[DFT-r2SCAN] CaMgAl3 (I-4m2, tetragonal), (103)-oriented surface: specific surface energy = 0.93 J/m2
[DFT-r2SCAN] Heusler Co2NbAl (Fm-3m), (110) surface: specific surface energy = 2.64 J/m2
[r²SCAN+rVV10] LiGeSbTe3 (P3m1, trigonal), (10-12)-oriented surface: specific surface energy = 0.34 J/m2
[DFT-r2SCAN] Y3Rh6Ga5 (Pmmn, orthorhombic), (001)-oriented surface: specific surface energy = 1.45 J/m2